formula & space group & functional & maximum PM-phase persistent d-shell moment [μ_B] & largest instantaneous d-shell magnetic moment [μ_B] & quasiparticle mass enhancement \\
\hline
Al$_7$Co$_3$Ni$_2$Pt$_2$ & P2/m & PBEsol+DMFT & 0.405 & 1.357 & 1.561 \\